Simulation summary

SrCu2Te2 in I4/mmm, no. 139 by hybrid DFT (HSE06) -> formation energy -0.82 eV/atom
CuSnF6 in P-1, -4.5% uniaxial strain along [010] by CHGNet 0.3.0 (machine-learned potential) (remark: without LO-TO splitting) -> highest zone-center phonon 511 cm-1